Simulation summary

An ordered monolayer of the thiol C6H6S (R-SH → RS* + ½ H2, R = phenyl) on bare θ-TaN(0001), ending in Ta (3.36 molecules per nm², 1 per cell) was studied in rev-vdW-DF2 (remark: a ring has leant over, and binds through its carbons), where its mean number of bonds to the surface equals 8 per molecule, its mean bond length from the molecule's C to the surface's Ta equals 2.35 Å and its mean bond length from the molecule's S to the surface's Ta equals 2.54 Å.
An ordered monolayer of the amine C6H7N (R-NH2 → RNH2*, R = phenyl) on pristine m-ZrO2(-111) (2.25 molecules per square nanometre, with 1 in the computational cell) was studied in rev-vdW-DF2, where its mean number of bonds to the surface equals 1 per molecule and its bond length from the molecule's N to the surface's Zr equals 2.45 Å.